DFT results

Within HSE06, a Cd-for-Al substitution in α-aluminum(III) oxide (charge +1, spin 1, about C3 symmetry, nucleus: O with 4 Al at 1.86 to 1.98 Å, 2.6 Å from the atom with the most spin, mean of 3 alike) is found to have a Fermi contact hyperfine coupling a_iso of ¹⁷O of -2.41 MHz, an anisotropic ¹⁷O hyperfine coupling constant b (A∥ = a + 2b) of -3.12 MHz, a ¹⁷O CQ of 1.97 MHz, an asymmetry parameter η of 0.62, a spin-up minus spin-down electron count in the atom's Voronoi cell of 0.035 electrons and a site-projected net spin of s character (PAW sphere) of 0.001 electrons.